DFT-LDA predicts that yttrium tantalate [P-4m2] has a harmonic mean of the directional hole effective masses of 1.309 m₀.
DFT (PBEsol) predicts that Zn3InGaO6 [R3m] ([1-100] axis strained by +3.6%, remaining dimensions unchanged) has a harmonic mean of the directional hole effective masses of 0.885 m₀, an E_strained − E_unstrained of 10.58 meV atom⁻¹ and a uniaxial stress σ (positive in tension) of 7.821 GPa.
DFT (PBE) gives KBiZr2O6 [C2/m] (+1.5% biaxial strain in the (010) plane) a harmonic mean of the directional hole effective masses of 0.698 m₀, an E_strained − E_unstrained of 3.993 meV atom⁻¹ and an average in-plane stress (σ_xx + σ_yy)/2 (tensile > 0) of 2.270 GPa.
AM05 gives beta-bismuth(III) arsenate (+2% (001) biaxial strain, out-of-plane dimension fixed) a harmonic mean of the directional hole effective masses of 1.094 m₀.
DFT (PBE) predicts that ordered AlP0.4As0.4Sb0.2 [I-4m2] has a harmonic mean of the directional hole effective masses of 0.397 m₀.
DFT-LDA predicts that Sn2SiS4 [P2_1/c] (uniaxially strained by +3% along [010]) has a harmonic mean of the directional hole effective masses of 1.610 m₀.
DFT (PBEsol) predicts that Y3Sc3GaN7 [R3m] (remark: doubtful: the gap is so narrow that the bands may be inverted) has a harmonic mean of the directional hole effective masses of 0.497 m₀.
DFT-LDA gives ordered W0.5Mo0.5Te2 [P-3m1] (-1.6% isotropic strain within the (0001) plane) a harmonic mean of the directional hole effective masses of 0.588 m₀.